Simulation summary

With r²SCAN, we obtain for an O atom (bonded to 4 In; 3.72 Å from the defect) at interstitial H (charge -1; as a hydroxyl; nearest metals Ga at 2.4 Å, In at 2.6 Å, Ga at 2.8 Å, In at 3.0 Å and In at 3.1 Å) in amorphous In-Ga-O with In:Ga = 2:1 (remark: not checked against measurements; a learned potential made the glass; metals trap two of the electrons, and in HSE06 such forms are almost never as stable as charge +1; without the cell's charged background, about 0.2 eV higher per unit of positive charge; with the core hole its sign may differ) an O 1s BE shift (initial state only) vs. mean O BE of the defect-free film of 0.18 eV and an initial-state O 1s core-level binding energy shift relative to the same atom in the defect-free structure of -0.18 eV.
Calculations on the point defect Sn_{C} in 3C-silicon carbide (No. 216) (defect conc. 1E20/cm3, q = +2, 2 unpaired e⁻, excl. free-carrier scattering) with HSE06 (partly with r2SCAN force constants) + T-matrix and Boltzmann transport (remark: the same calculation in r2SCAN missed its lab check on dopants that give free carriers; the defect's scattering is probably a little low; leaves out scattering by the defect's spin or reorientation; rough, as its electronic state depends on the k-points) yield a mean defect-induced phonon scattering rate at 2 THz of 3.2 ns⁻¹, a mean defect-induced phonon scattering rate at 3 THz of 400 ns⁻¹, a mean defect-induced phonon scattering rate at 4 THz of 280 ns⁻¹, a mean defect-induced phonon scattering rate at 6 THz of 150 ns⁻¹, a mean defect-induced phonon scattering rate at 8 THz of 220 ns⁻¹ and a mean defect-induced phonon scattering rate at 12 THz of 150 ns⁻¹.
Calculations on the decomposition of surface-bound CH₃CH₂I to surface-bound C₂H₅ and I on Ru(0001) with 2.9 coadsorbed PF₃ per nm² (slab area 1.02 × 10⁻¹⁴ cm² per cell) with RPBE//rev-vdW-DF2 (remark: any barrier to entering the layer is left out) yield a saddle-point energy with respect to the gaseous reactant of 0.43 eV.
With HSE06 on r2SCAN geometries, we obtain for a Zn atom (bonded to 4 O; 2.90 Å from the defect) (the lower in coupling of 2 such) at interstitial H (charge -1; as H on metal; nearest metals Zn at 1.6 Å, Zn at 1.8 Å, Ga at 2.8 Å, Zn at 2.9 Å and Zn at 2.9 Å) in amorphous Ga-Zn oxide (Ga:Zn = 1:1) (remark: such values missed their lab check; a learned potential made the glass; usually not the lowest form at this charge) a ⁶⁷Zn quadrupole coupling C_Q (eQV_zz/h) of -18.4 MHz.